PET-MAD-S 1.6 (machine-learned potential) run on TaAgCu2 (space group Fm-3m) finished: cell volume per atom = 14.3 A^3/atom
MACE-MPA-0 (machine-learned potential) run on PrAgO (space group P4/nmm) (remark: without LO-TO splitting) finished: highest phonon wavenumber at q = 0 (without LO–TO splitting) = 446 cm⁻¹
r2SCAN run on Ba6S5Te (space group C2/m) finished: cell volume per atom = 34.9 A^3/atom
r2SCAN+D3(BJ)-ATM run on B1 calcia, -0.8% equibiaxial strain in (111) finished: εs = 13.3 [observed: unstrained CaO (Fm-3m): static permittivity = 12.2 (single crystal, 298 K)]